{"compound": "gallium antimonide (GaSb)", "system": "C_i migration, q = 0", "method": "RPA+ on r2SCAN's orbitals", "remark": "r2SCAN's gap at that k-point is only 0.40 eV in one structure, and the RPA is unsure at small gaps", "activation energy for 3D migration [eV]": 0.39}
{"compound": "silicon carbide (SiC)", "space_group": "F-43m, No. 216", "system": "Ni_i migration, 3C, q = 0", "method": "HSE06", "migration barrier for 3D diffusion [eV]": 2.30}
{"compound": "Si", "system": "Sn migration by the interstitial mechanism, diamond-cubic, charge 0", "method": "HSE06", "remark": "In r2SCAN a form with the displaced host atom further from the guest, or the host further rearranged, lies up to 0.1 eV below the lowest compact form", "activation energy for 3D migration [eV]": 0.61}
{"compound": "lithium tantalate (LiTaO3)", "space_group": "R3c, No. 161", "system": "Pt_i migration, rhombohedral, q = +2", "method": "HSE06", "migration barrier for 3D diffusion [eV]": 1.51}
{"compound": "yttrium oxyfluoride (YOF)", "system": "diffusion of the Sn_Y-Va_Y complex, rhombohedral, q = -2", "method": "HSE06", "remark": "this method missed its lab check", "migration energy barrier E_m within the (0 0 1) plane [eV]": 3.11}
{"compound": "zinc telluride (ZnTe)", "system": "He_i migration, q = 0", "method": "r2SCAN", "remark": "this method missed its lab check", "activation energy for 3D migration [eV]": 0.59}
{"compound": "boron nitride (BN)", "system": "Si_i migration, zinc-blende, q = 0", "method": "RPA+ on HSE06's orbitals", "remark": "At the highest saddle the closed shell isn't the lowest electronic state; r2SCAN's value in the smaller cell, where this and the later corrections are taken, differs from the larger cell's by 0.22 eV; this method missed its lab check", "activation energy for 3D migration [eV]": 6.01}
{"compound": "hafnium oxide (HfO2)", "system": "diffusion of the S_O-Va_O complex, polar orthorhombic, q = 0", "method": "RPA+ on HSE06's orbitals", "remark": "At the highest saddle the closed shell isn't the lowest electronic state; In earlier runs, with structures that HSE06 relaxed itself, its barrier was 2.83 eV, so r2SCAN's may not suit this or the later methods; this method missed its lab check", "migration energy along the [1 0 0] direction [eV]": 2.97}
{"compound": "indium oxide (In2O3)", "system": "Mo_i migration, bixbyite, q = +3, unpaired electrons: 3", "method": "RPA+ on r2SCAN's orbitals", "remark": "At the lowest form or the saddle a carrier is only weakly bound, and spreads over much of the supercell; r2SCAN's gap at that k-point is only 0.20 eV in one structure, and the RPA is unsure at small gaps; r2SCAN's own value at that k-point differs by 0.59 eV from that with the cell's usual sampling, so the defect's levels disperse or its state differs; this method missed its lab check", "activation energy for 3D migration [eV]": 2.45}
{"compound": "SnO2", "system": "F migration by the interstitial mechanism, rutile, charge +1", "method": "RPA+ on r2SCAN's orbitals", "remark": "this method missed its lab check", "migration energy along the [1 1 0] direction [eV]": 1.72}
{"compound": "scandium oxide (Sc2O3)", "space_group": "Ia-3, No. 206", "system": "H_i migration, bixbyite, q = -1", "method": "r2SCAN", "migration barrier for 3D diffusion [eV]": 1.54}
{"compound": "zinc oxide (ZnO)", "system": "K_i migration, q = +1", "method": "r2SCAN", "remark": "this method missed its lab check", "migration energy barrier E_m within the (0 0 1) plane [eV]": 0.37}
{"compound": "Ba4SnS5", "space_group": "I4, No. 79", "system": "sulfur vacancy diffusion, ion charge: -2, path: the easiest", "method": "r2SCAN+rVV10 on a learned potential's paths", "barrier height for migration [eV]": 1.04}
{"compound": "gallium oxide (Ga2O3)", "system": "Al_i migration, β-phase, q = +3", "method": "RPA+ on r2SCAN's orbitals", "remark": "this method missed its lab check", "migration energy along the [0 0 1] direction [eV]": 0.74}
{"compound": "cuprous oxide (Cu2O)", "space_group": "Pn-3m, No. 224", "system": "Sb_i migration, cuprite, q = +1", "method": "r2SCAN", "remark": "The lowest form's or the saddle's largest moves, in the smaller cell and then in HSE06, add up to over 0.8 Å, so HSE06's value is less sure; In HSE06, in the smaller cell, the end of a hop relaxed to below the form that HSE06's barrier counts from, so that barrier may be too low by about 0.2 eV", "migration barrier for 3D diffusion [eV]": 0.57}
{"compound": "germanium (Ge)", "system": "Hf_i migration, q = +2, unpaired electrons: 2", "method": "RPA+ on HSE06's orbitals", "remark": "The program warned of gap_may_close", "activation energy for 3D migration [eV]": 1.65}
{"compound": "boron arsenide (BAs)", "system": "Zn_i migration, zinc-blende, q = +2", "method": "r2SCAN", "remark": "this method missed its lab check", "activation energy for 3D migration [eV]": 1.44}
{"compound": "alumina (Al2O3)", "system": "Na_i migration, corundum, q = +1", "method": "HSE06", "remark": "this method missed its lab check", "migration energy barrier E_m within the (0 0 1) plane [eV]": 2.59}
{"compound": "zirconia (ZrO2)", "system": "Cr_i migration, monoclinic, q = +3, unpaired electrons: 3", "method": "RPA+ on HSE06's orbitals", "remark": "this method missed its lab check", "migration energy along the [1 0 1] direction [eV]": 2.42}
{"compound": "yttrium fluoride (YF3)", "system": "diffusion of the O_F-Va_F complex, orthorhombic, q = 0", "method": "RPA+ on HSE06's orbitals", "remark": "this method missed its lab check", "activation energy for 3D migration [eV]": 0.55}
{"compound": "SrF2", "system": "F migration by the vacancy mechanism, fluorite-type, charge +1", "method": "RPA+ on HSE06's orbitals", "migration energy for a single jump over the shortest distance (2.90 Å) [eV]": 0.36}
{"compound": "GaAs", "system": "Zn migration by the interstitial mechanism, zinc-blende, charge +2", "method": "RPA+ on HSE06's orbitals", "activation energy for 3D migration [eV]": 0.48}
{"compound": "GeO2", "space_group": "P42/mnm", "system": "Ca migration by the interstitial mechanism, rutile, charge +2", "method": "r2SCAN", "migration energy along [0 0 1] [eV]": 0.27, "upper-bound migration barrier for 3D percolation [eV]": 1.15}
{"compound": "silica (SiO2)", "system": "B_i migration, α-quartz, q = +3", "method": "CCSD(T) embedded in RPA+", "remark": "this method missed its lab check", "migration energy along the [0 0 1] direction [eV]": 0.74}